crystal	symmetry	system	method	remark	result
CuNiO2	C2/m	120-degree spiral spin configuration	LDA+U	-	maximum local spin moment 1.637 μB
LiCo2Si	Fm-3m	-	WC	-	electronic density of states near the Fermi level (within about 0.2 eV) 0.632 states/eV per atom; mean Fermi velocity ⟨vF⟩ 3.614 10⁵ m/s
Ti4CoCu	P4/mmm	(110)-plane biaxial strain: +1%, cell clamped out of plane	r2SCAN	-	calculated bandgap energy 0.00 eV
IrNiCu3Al5	P4mm	-	r2SCAN	doubtful	polycrystalline longitudinal elastic wave velocity vl 5.700 km s⁻¹; transverse wave speed cT in a polycrystalline solid 2.856 km s⁻¹; Debye temperature from elastic constants 407.9 K